{"formula": "orthorhombic Nd₃O₇Os", "sg": "Cmcm", "xc": "r2SCAN", "energy of formation [eV per atom]": -2.93}